HSE06 gives In1 Pd2 S3 (P3̄m1) a density of states within about 0.4 eV of the Fermi level of 0.336 states/eV per atom.

rev-vdW-DF2 predicts that a Ni dopant on a Cu site (Ni_Cu) in Au1 Cu1 Si2 Sr1 (I4̄m2) (site fraction 1/5) has a density of states within about 0.4 eV of the Fermi level of 0.374 states/eV per atom.

LDA gives a Sn dopant on a Sb site (Sn_Sb) (3-fold site) in Ba1 Sb3 (C2/m) (site fraction 1/24) a density of states within about 0.4 eV of the Fermi level of 0.204 states/eV per atom.

GAM gives Ga4 Ge1 O2 Si1 (C2) a density of states within about 0.4 eV of the Fermi level of 0.110 states/eV per atom.

PBEsol predicts that a Hf dopant on an Y site (Hf_Y) in B4 Sc1 Y1 (P6/mmm) (site fraction 1/9) has a density of states within about 0.4 eV of the Fermi level of 0.307 states/eV per atom.

PBEsol gives a Bi dopant on a Co site (Bi_Co) in Co2 Mn1 Sn1 (Fm3̄m) (site fraction 1/16) a density of states within about 0.4 eV of the Fermi level of 0.483 states/eV per atom, a spin polarisation near the Fermi level of 15.42 %, a net spin moment of the cell of 41.54 μB and a largest spin moment on one atom of 3.279 μB.

vdW-DF predicts that CaBe2Ge2-type YIr₂Si₂ has a density of states within about 0.4 eV of the Fermi level of 0.474 states/eV per atom.

v2-sregTM gives Ga substituting for Co (site 2 of 2) in Co2Si (Pnma) (1 in 16) a density of states within about 0.4 eV of the Fermi level of 0.698 states/eV per atom, a spin polarisation near the Fermi level of -13.04 %, a net spin moment of the cell of 7.215 μB and a largest spin moment on one atom of 0.798 μB.

SOGGA gives a Sn dopant on an In site (Sn_In) (12-fold site) in In2 Pd1 Sc1 (C2/m) (site fraction 1/16) a density of states within about 0.4 eV of the Fermi level of 0.572 states/eV per atom.

r2SCAN gives La substituting for W in hexagonal WC (P-6m2) (1 in 18) (remark: doubtful: the average over energy may be far from the value at the Fermi level itself, and can even change the other way) a density of states within about 0.4 eV of the Fermi level of 0.281 states/eV per atom.

TASK gives Ge1 La1 Zr1 (I4/mmm) a density of states within about 0.4 eV of the Fermi level of 1.061 states/eV per atom.

v2-sregTM gives Nb1 Rh5 Si1 (P4/mmm) a density of states within about 0.4 eV of the Fermi level of 0.709 states/eV per atom.

PBEsol predicts that substitutional Ta (Ta_Pd) in Pd (6.25% Ta substitution) has a density of states within about 0.4 eV of the Fermi level of 1.229 states/eV per atom.

r2SCAN+rVV10 predicts that a Sn dopant on a Ga site (Sn_Ga) in B1 Ga1 Sb2 (R3m) (25% Sn substitution) has a density of states within about 0.4 eV of the Fermi level of 0.249 states/eV per atom.

r2SCAN gives neutral O at an interstitial site (Oᵢ) in Ge1 Pt2 (I4/mmm) (cell size N_atoms = 24) a density of states within about 0.4 eV of the Fermi level of 0.265 states/eV per atom.

N12 gives substitutional Be (Be_Ru) in Ru (site fraction 1/36) a density of states within about 0.4 eV of the Fermi level of 0.870 states/eV per atom.

r2SCAN+SOC gives a Sb dopant on a Ge site (Sb_Ge) in C1 Ge1 Si6 (Amm2) (site fraction 1/4) a density of states within about 0.4 eV of the Fermi level of 0.112 states/eV per atom.

HSE06 predicts that W substituting for Ta (next to 2 Nb, 8 Ta and 4 V) in Ta3NbV (C2/m) (8.33% W) (remark: doubtful: the k-mesh, or the interpolation on it, may be too coarse) has a density of states within about 0.4 eV of the Fermi level of 0.992 states/eV per atom.

HISS gives B1 Fe6 Ga2 (P31m) a density of states within about 0.4 eV of the Fermi level of 0.197 states/eV per atom, a spin polarisation near the Fermi level of -25.96 % and a largest spin moment on one atom of 3.020 μB.

HSE06 gives a Si dopant on an As site (Si_As) in As1 Mo1 (P3m1) (site fraction 1/18) a density of states within about 0.4 eV of the Fermi level of 0.369 states/eV per atom.

r2SCAN gives a Cd dopant on an Al site (Cd_Al) (next to 6 Ag, 7 Al and 1 Y) in Ag5 Al7 Y1 (C2) (site fraction 1/14) a density of states within about 0.4 eV of the Fermi level of 0.240 states/eV per atom.

vdW-DF2 gives Ba2MgPd4Sb3 (P-4m2) a density of states within about 0.4 eV of the Fermi level of 0.479 states/eV per atom.

PBEsol predicts that neutral antisite Al on the Co sublattice (Al_Co) in Al1 Co2 Cu12 Pt1 (C2/m) (cell size N_atoms = 32) has a density of states within about 0.4 eV of the Fermi level of 0.558 states/eV per atom, a spin polarisation near the Fermi level of -39.43 %, a net spin moment of the cell of 4.194 μB and a largest spin moment on one atom of 1.430 μB.

LDA gives a Li dopant on a Sn site (Li_Sn) in L12 Pt₃Sn (Pm3̄m) (site fraction 1/8) a density of states within about 0.4 eV of the Fermi level of 0.454 states/eV per atom.

HSE06 gives Cu substituting for Co in CoAgAl2 (I-4m2) (1 in 9) a density of states within about 0.4 eV of the Fermi level of 0.223 states/eV per atom.

HSE06 gives neutral antisite Hf on the Pt sublattice (Hf_Pt) (next to 12 Pt) in Hf1 Pt7 (C2/m) (cell size N_atoms = 32) a density of states within about 0.4 eV of the Fermi level of 0.517 states/eV per atom.

HSE06 predicts that a neutral vacant Ga site (Va_Ga) (site 2 of 2) in Al12 Ga3 Zn1 (P4/mmm) (cell size N_atoms = 32) has a density of states within about 0.4 eV of the Fermi level of 0.357 states/eV per atom.

PBEsol predicts that neutral antisite Ga on the Hf sublattice (Ga_Hf) (site 1 of 2) in Ga1 Hf4 N2 Sn1 (P6̄m2) (cell size N_atoms = 32) has a density of states within about 0.4 eV of the Fermi level of 0.369 states/eV per atom.

HSE06 gives a neutral vacant La site (Va_La) in Fe1 La2 O6 Pd1 (R3̄) (cell size N_atoms = 30) (remark: not the ground state) a density of states within about 0.4 eV of the Fermi level of 0.000 states/eV per atom, a net spin moment of the cell of 15 μB and a largest spin moment on one atom of 4.070 μB.

BEEF-vdW predicts that a Zn dopant on an Al site (Zn_Al) (13-fold site) in Al6 Ru5 (C2/m) (site fraction 1/18) has a density of states within about 0.4 eV of the Fermi level of 0.805 states/eV per atom.

HSE06 predicts that neutral B at an interstitial site (Bᵢ) in Co7 Ge2 Pd1 Si2 (Pm) (cell size N_atoms = 24) has a density of states within about 0.4 eV of the Fermi level of 0.253 states/eV per atom, a spin polarisation near the Fermi level of -1.04 %, a net spin moment of the cell of 13.15 μB and a largest spin moment on one atom of 1.622 μB.

HSE12 gives a Te dopant on a S site (Te_S) (6-fold site) in Ca3 S8 Sc3 Zn1 (R3̄m) (site fraction 1/16) a density of states within about 0.4 eV of the Fermi level of 0.191 states/eV per atom.